Computed values

Al<sub>3</sub>La<sub>4</sub>O<sub>10</sub> (I4/mmm) / MACE-MPA-0 (machine-learned potential) / K<sub>0</sub> 169 GPa
BaCoFeP<sub>2</sub> (I-4m2) / PET-OMat-S (machine-learned potential) / K<sub>0</sub> 85 GPa
Ga<sub>2</sub>SrTe<sub>4</sub> (Cccm) / r2SCAN meta-GGA / K<sub>0</sub> 26 GPa
ScNi2Pt2Au (Imm2) / r2SCAN meta-GGA / K<sub>0</sub> 192 GPa
C<sub>5</sub>Hf<sub>4</sub>Ti<sub>4</sub> (R3m) / PET-MAD-S 1.6 (machine-learned potential) / K<sub>0</sub> 147 GPa
GeN<sub>8</sub>Sn<sub>5</sub> (R-3m) / PET-MAD-S 1.6 (machine-learned potential) / K<sub>0</sub> 188 GPa
Ca4Pt4SiGe3 (R3) / r2SCAN meta-GGA / K<sub>0</sub> 85 GPa
Cd<sub>2</sub>PoSe (I-42d) / r2SCAN meta-GGA / K<sub>0</sub> 42 GPa
FePt3Au2 (C2/m) / SevenNet-l3i5 (machine-learned potential) / K<sub>0</sub> 198 GPa
LaYSiO5 (Pc) / DFT (PBEsol) / K<sub>0</sub> 109 GPa
CrIr<sub>3</sub> (P6<sub>3</sub>/mmc) / r2SCAN meta-GGA / K<sub>0</sub> 311 GPa
Bi<sub>3</sub>Se<sub>2</sub>Te<sub>2</sub> (C2/m) / DFT-LDA / K<sub>0</sub> 35 GPa
CrFeP<sub>4</sub>RhRu (Pm) / DFT (PBEsol) / K<sub>0</sub> 218 GPa
Ag<sub>2</sub>CaN<sub>2</sub>Rh<sub>2</sub>Sr<sub>3</sub> (Fmmm) / r2SCAN meta-GGA / K<sub>0</sub> 71 GPa
Y4Ir7Ge6 (Im-3m) / DFT (PBEsol) / K<sub>0</sub> 175 GPa
Cu<sub>3</sub>In<sub>4</sub>Mn (I4/mmm) / SevenNet-0 (machine-learned potential) / K<sub>0</sub> 76 GPa
Ir<sub>3</sub>Mn (P6<sub>3</sub>/mmc) / DFT (PBEsol) (remark: not the ground state) / K<sub>0</sub> 319 GPa
K2LaBiSe4 (P2/m) / SevenNet-0 (machine-learned potential) / K<sub>0</sub> 29 GPa
AsAuBi<sub>2</sub> (R3m) / PET-OMAD-S (machine-learned potential) / K<sub>0</sub> 66 GPa
As<sub>2</sub>BaHf (P6<sub>3</sub>/mmc) / PET-OMat-S (machine-learned potential) / K<sub>0</sub> 64 GPa
CsKMg<sub>2</sub>Sb<sub>2</sub> (P4mm) / r2SCAN meta-GGA / K<sub>0</sub> 19 GPa
Hf<sub>3</sub>Mg<sub>8</sub>Pb<sub>4</sub>Zr (I4/mmm) / PET-MAD-S 1.6 (machine-learned potential) / K<sub>0</sub> 60 GPa
C<sub>2</sub>S<sub>2</sub>Ti<sub>3</sub>Zr (P3m1) / PET-OMat-S (machine-learned potential) / K<sub>0</sub> 174 GPa
AgAuNi<sub>2</sub>Sn<sub>4</sub> (C2/m) / DFT (PBEsol) / K<sub>0</sub> 106 GPa